Formula	Case	Theory	Remark	Energy cost of releasing the etch product from the surface into the gas phase [eV]
surface-chlorinated monoclinic HfO2(-111) (Cl coverage: 9.2 atoms/nm²)	reaction Hf(OH)3* + Cl* → Hf vacancy + HfCl(OH)3(g) at a top Hf atom (originally bonded to 4 O and 3 Cl), in-plane supercell area: 1.31 nm2	HSE06-D3(BJ)//r2SCAN+rVV10	not checked against measurements; a state may be metastable; includes the strain of a crowded layer; may include a rearrangement of the surface	3.84
(110)-oriented ZnF2 surface	reaction Zn(acnac)2* → Zn vacancy + Zn(acnac)2(g) (acnac = 4-iminopent-2-en-2-olate) at a top Zn atom (originally bonded to 5 F), in-plane supercell area: 1.65 nm2	ωB97M-V//r2SCAN+rVV10	not checked against measurements; a state may be metastable	3.05
α-AlF3(01-12) with a single AlF3 ad-unit	reaction Al(OiPr)3* → Al(OiPr)3(g) at the added Al atom (originally bonded to 5 F), in-plane supercell area: 1.92 nm2	r2SCAN+rVV10	not checked against measurements	4.95
(10-14)-oriented MnCl2 surface	reaction Mn(THF)2* + 2 Cl* → Mn vacancy + MnCl2(THF)2(g) at a top Mn atom (originally bonded to 5 Cl), in-plane supercell area: 1.58 nm2	r2SCAN+rVV10	not checked against measurements; a state may be metastable	2.44
HfOF2 in amorphous form	reaction HfH* + 3 F* → Hf vacancy + HfHF3(g) at a top Hf atom (originally bonded to 6 F), in-plane supercell area: 1.39 nm2	r2SCAN+rVV10	not checked against measurements; one site of one small amorphous model	2.84
fluorinated (111) surface of cubic bixbyite In2O3, 3.4 F atoms/nm²	reaction In(CH3COO)* + 2 F* → In vacancy + InF2(CH3COO)(g) at a top In atom (originally bonded to 3 O and 3 F), in-plane supercell area: 1.78 nm2	RPBE//r2SCAN+rVV10	not checked against measurements; a state may be metastable	2.97
(10-14) surface of CoCl2 with one extra CoCl2 unit	reaction CoBr2* → CoBr2(g) at the added Co atom (originally bonded to 4 Cl), in-plane supercell area: 1.49 nm2	r2SCAN+rVV10	not checked against measurements	1.52
CuCl2(001)	reaction Cu(OH)2* → Cu vacancy + Cu(OH)2(g) at a top Cu atom (originally bonded to 4 Cl), 1.67 nm² cell	rev-vdW-DF2//r2SCAN+rVV10	not checked against measurements; a lower magnetic state may exist; a structure isn't fully relaxed; its electronic state is in doubt	3.24